1. 3C-gallium(III) phosphide, Cd substitutional on Ga neighboring an O substitutional on P, charge -1, spin 1/2, about C3v symmetry, nucleus: P with 4 Ga at 2.36 to 2.40 Å, 2.4 Å from the atom with the most spin, mean of 6 alike: r²SCAN on HSE06 geometries (remark: this charge is never the stable one; probably depends on the cell's size; the isotropic part lacks core polarization) A_iso(³¹P) 56.1 MHz, anisotropic part of the ³¹P hyperfine tensor, (A∥ − a_iso)/2 4.55 MHz